DFT results

Crystal	Space group	System	experiment	Method	Calculated Eg^dir [eV]
B3 zinc monoxide	-	-	band gap 3.27 eV (zinc blende)	vdW-DF2	0.858
WMoSTe₃	-	2D form	-	PBE	1.109
tetragonal BaPbF₄	P4/nmm, tetragonal	-	-	revPBE+D3(BJ)	4.197
orthorhombic ordered Ge₀.₅Si₀.₅O₂	Fmmm, orthorhombic	at 12 gigapascals	-	PBE	4.742
trigonal ScInAlN₃	P3m1, trigonal	(0001) biaxial strain, ε∥ = +2%, ε⊥ = 0	-	LDA	2.223
cubic barium dihydride	Fm3̄m, cubic	-	-	PBE0@PBE	3.802
orthorhombic BaAg₂SnS₄	I222, orthorhombic	+4.5% shear deformation between [100] and [010]	-	revPBE	1.116
tetragonal Ca₂ZrSnO₆	P4/mmm, tetragonal	-	-	PBEsol	2.904